Computed values

According to BEEF-vdW, Mg3SnTe4 (space group #166) (remark: doubtful: it includes the strain energy of another functional's geometry) has a ΔEf of -0.66 eV/atom.